Computed values

| Formula | System | Functional | Remark | Energy of the saddle point relative to the starting site, without zero-point energy [eV] |
|---|---|---|---|---|
| diffusion of subsurface N toward the Mo(100) surface | the most weakly bound atom of an adsorbed layer of 10.1 N atoms/nm² (8 per cell), with the others left on the surface, from its most stable site 2.15 to 4.3 Å deep to that up to 2.15 Å deep | BEEF-vdW on rescaled rev-vdW-DF2 geometries | not checked against measurements; not the effective barrier, as the route passes a lower minimum that would trap the atom | 1.08 |
| diffusion of subsurface O toward the Ru(10-10) surface | 1.4 O atoms/nm², from its most stable site 2.15 to 4.3 Å deep to that up to 2.15 Å deep | r²SCAN+rVV10 on rescaled rev-vdW-DF2 geometries | not checked against measurements; not the effective barrier, as the route passes a lower minimum that would trap the atom | 1.57 |
| penetration of atomic oxygen into the silicon-terminated (10-12) surface of NbSi2 | 1.0 O atoms/nm², from its most stable site up to 2.15 Å deep to that 2.15 to 4.3 Å deep | RPBE on rescaled rev-vdW-DF2 geometries | not checked against measurements; a lower route may have been missed; not the effective barrier, as the route passes a lower minimum that would trap the atom | 1.36 |
| penetration of atomic chlorine into the silicon-terminated (011) surface of IrSi | axes b < a < c, 1.3 Cl atoms/nm², from its most stable site up to 2.15 Å deep to that 2.15 to 4.3 Å deep | RPBE on rescaled rev-vdW-DF2 geometries | not checked against measurements; a host atom moved far off its site; metastable, as a structure with a displaced host atom lies over 1 eV lower; a whole plane shifted sideways, so it may depend on the slab's size; a lower minimum on the outer side makes the barrier from there higher; the saddle leads to a state with a displaced host atom; not the effective barrier, as the route passes a lower minimum that would trap the atom | 0.62 |
| Cl out-diffusion at the Mo/Si-terminated tetragonal MoSi2(110) surface | 1.9 Cl atoms/nm², from its most stable site 2.15 to 4.3 Å deep to that on the surface | RPBE on rescaled rev-vdW-DF2 geometries | not checked against measurements; metastable, as a structure with a displaced host atom lies over 1 eV lower; a lower route may have been missed; the saddle leads to a state with a displaced host atom; not the effective barrier, as the route passes a lower minimum that would trap the atom | 0.28 |
| outward migration of N at the C54-phase TiSi2(131) surface with mixed Si/Ti termination | axes a < b < c, the most weakly bound atom of an adsorbed layer of 9.5 N atoms/nm² (7 per cell), with the others left on the surface, from its most stable site 2.15 to 4.3 Å deep to that up to 2.15 Å deep | rev-vdW-DF2 | not checked against measurements; the layer reconstructs the surface, and other reconstructions may be lower; not the effective barrier, as the route passes a lower minimum that would trap the atom | 0.13 |
| outward diffusion of fluorine at the Al-terminated γ-TiAl(110) surface | indices of the four-atom cell, the most weakly bound atom of an adsorbed layer of 4.4 F atoms/nm² (3 per cell), with the others left on the surface, from its most stable site up to 2.15 Å deep to that on the surface | BEEF-vdW on rescaled rev-vdW-DF2 geometries | not checked against measurements; the saddle leads to a state with another adatom moved; not the effective barrier, as the route passes a lower minimum that would trap the atom | 0.01 |
| outward hopping of C atoms at the NiSi(111) surface with Ni/Si termination | axes b < a < c, 1.3 C atoms/nm², from its most stable site 2.15 to 4.3 Å deep to that up to 2.15 Å deep | BEEF-vdW on rescaled rev-vdW-DF2 geometries | not checked against measurements; not the effective barrier, as the route passes a lower minimum that would trap the atom | 0.79 |
| inward migration of O at the (111) surface of ferromagnetic Ni | the most weakly bound atom of an adsorbed layer of 4.2 O atoms/nm² (2 per cell), with the others left on the surface, from its most stable site up to 2.15 Å deep to that 2.15 to 4.3 Å deep | BEEF-vdW on rescaled rev-vdW-DF2 geometries | not checked against measurements; not the effective barrier, as the route passes a lower minimum that would trap the atom | 1.20 |
| diffusion of subsurface S toward the Si-terminated PtSi(011) surface | axes b < a < c, 1.3 S atoms/nm², from its most stable site 2.37 to 4.73 Å deep to that up to 2.37 Å deep | r²SCAN+rVV10 on rescaled rev-vdW-DF2 geometries | not checked against measurements; metastable, as a structure with a displaced host atom lies lower; the saddle leads to a state with a displaced host atom; not the effective barrier, as the route passes a lower minimum that would trap the atom | 0.49 |
| outward diffusion of Cl at the Si-terminated NiSi2(111) surface | 2.0 Cl atoms/nm², from its most stable site up to 2.58 Å deep to that on the surface | RPBE on rescaled rev-vdW-DF2 geometries | not checked against measurements; a host atom moved far off its site; metastable, as a structure with a displaced host atom lies over 1 eV lower; a lower route may have been missed; the saddle leads to a state with a displaced host atom; not the effective barrier, as the route passes a lower minimum that would trap the atom | 0.02 |